Computed values

Crystal; Symmetry; Theory; Result
BaNi₅Sb₂; Immm, No. 71; r²SCAN; "electrons per atom (filled shells, Sb 5p) 3.9; band centre from the Fermi level (filled shells, Sb 5p) -3.77 eV"
BaAg₂SnS₄; I222, No. 23; r²SCAN; "electrons per atom (filled shells, Ag 4d) 9.8; band centre from the valence band top (filled shells, Ag 4d) -4.06 eV; electrons per atom (filled shells, Ba 5p) 6.0; band centre from the valence band top (filled shells, Ba 5p) -13.51 eV; electrons per atom (filled shells, Sn 5s) 1.2; band centre from the valence band top (filled shells, Sn 5s) -9.52 eV"
Ti₃Ni₁₂Sb; P4/mmm, No. 123; r²SCAN; "electrons per atom (filled shells, Sb 5p) 3.6; band centre from the Fermi level (filled shells, Sb 5p) -5.53 eV"
Pd2ZrSb; P63/mmc; r²SCAN; "electrons per atom (filled shells, Pd 4d) 9.3; band centre from the Fermi level (filled shells, Pd 4d) -3.65 eV; electrons per atom (filled shells, Zr 4d) 2.9; band centre from the Fermi level (filled shells, Zr 4d) -2.39 eV; electrons per atom (filled shells, Sb 5s) 1.5; band centre from the Fermi level (filled shells, Sb 5s) -10.38 eV"
La2Pt3AuGa4; P-4m2; r²SCAN; "electrons per atom (filled shells, La 5d) 2.0; band centre from the Fermi level (filled shells, La 5d) -2.66 eV; electrons per atom (filled shells, La 4f) 0.2; band centre from the Fermi level (filled shells, La 4f) -1.94 eV; electrons per atom (filled shells, Pt 5d) 9.0; band centre from the Fermi level (filled shells, Pt 5d) -3.46 eV"
Y₂Au₄In₃; P3̄m1, No. 164; r²SCAN; "electrons per atom (filled shells, Y 4d) 2.2; band centre from the Fermi level (filled shells, Y 4d) -3.04 eV; electrons per atom (filled shells, Au 5d) 9.6; band centre from the Fermi level (filled shells, Au 5d) -4.96 eV; electrons per atom (filled shells, In 5s) 1.2; band centre from the Fermi level (filled shells, In 5s) -5.87 eV"
TlGeS₂; Pnma, No. 62; r²SCAN+rVV10; "electrons per atom (filled shells, Tl 6s) 1.9; band centre from the valence band top (filled shells, Tl 6s) -4.03 eV; electrons per atom (filled shells, Tl 6p) 0.9; electrons per atom (filled shells, Ge 4s) 1.4; band centre from the valence band top (filled shells, Ge 4s) -8.42 eV; electrons per atom (filled shells, Ge 4p) 2.1"
BaAuSn₄; Cmcm, No. 63; r²SCAN; "electrons per atom (filled shells, Ba 5p) 6.0; band centre from the Fermi level (filled shells, Ba 5p) -13.77 eV; electrons per atom (filled shells, Au 5d) 9.6; band centre from the Fermi level (filled shells, Au 5d) -5.18 eV; electrons per atom (filled shells, Sn 5s) 1.7; band centre from the Fermi level (filled shells, Sn 5s) -6.85 eV"
Ag₃TeS₃I; R3m, No. 160; r²SCAN+rVV10; "electrons per atom (filled shells, Ag 4d) 9.8; band centre from the valence band top (filled shells, Ag 4d) -3.21 eV; electrons per atom (filled shells, Te 5s) 1.8; band centre from the valence band top (filled shells, Te 5s) -12.10 eV; electrons per atom (filled shells, Te 5p) 3.2; electrons per atom (filled shells, S 3p) 4.7"
ordered Cs₀.₅Rb₀.₅BCl₄; P3̄, No. 147; r²SCAN+rVV10; "electrons per atom (filled shells, Cs 5p) 6.0; band centre from the valence band top (filled shells, Cs 5p) -5.82 eV; electrons per atom (filled shells, Rb 4p) 6.0; band centre from the valence band top (filled shells, Rb 4p) -8.58 eV; electrons per atom (filled shells, B 2p) 2.1; electrons per atom (filled shells, Cl 3p) 5.3"
CaLa₃Ru; P1, No. 1; r²SCAN; "electrons per atom (filled shells, La 5d) 2.2; band centre from the Fermi level (filled shells, La 5d) -1.38 eV; electrons per atom (filled shells, La 4f) 0.1; band centre from the Fermi level (filled shells, La 4f) -1.65 eV; electrons per atom (filled shells, Ru 4d) 7.4; band centre from the Fermi level (filled shells, Ru 4d) -2.31 eV"
La₆Rh₃C; P2₁/c, No. 14; r²SCAN; "electrons per atom (filled shells, C 2p) 3.1; band centre from the Fermi level (filled shells, C 2p) -1.69 eV"
ZnIn₂Se₄; P3m1, No. 156; r²SCAN+rVV10; "electrons per atom (filled shells, Zn 3d) 10; band centre from the valence band top (filled shells, Zn 3d) -6.17 eV; electrons per atom (filled shells, In 5s) 1.0; band centre from the valence band top (filled shells, In 5s) -6.74 eV; electrons per atom (filled shells, In 5p) 1.6; electrons per atom (filled shells, Se 4p) 4.7"
ordered RhSn₀.₅Ge₀.₅; P2₁/c, No. 14; r²SCAN; "electrons per atom (filled shells, Rh 4d) 8.4; band centre from the Fermi level (filled shells, Rh 4d) -2.57 eV; electrons per atom (filled shells, Sn 5s) 1.4; band centre from the Fermi level (filled shells, Sn 5s) -7.56 eV; electrons per atom (filled shells, Sn 5p) 2.4; band centre from the Fermi level (filled shells, Sn 5p) -3.35 eV"
C7H14N2O4; P-1; r²SCAN+rVV10; "electrons per atom (filled shells, C 2p) 2.7; band centre from the valence band top (filled shells, C 2p) -4.92 eV; electrons per atom (filled shells, H 1s) 0.6; band centre from the valence band top (filled shells, H 1s) -5.60 eV; electrons per atom (filled shells, O 2p) 4.9; band centre from the valence band top (filled shells, O 2p) -2.70 eV"
CoRu₃; Pmmn, No. 59; r²SCAN; "electrons per atom (filled shells, Co 3d) 7.7; band centre from the Fermi level (filled shells, Co 3d) -2.51 eV; electrons per atom (filled shells, Ru 4d) 7.2; band centre from the Fermi level (filled shells, Ru 4d) -3.36 eV"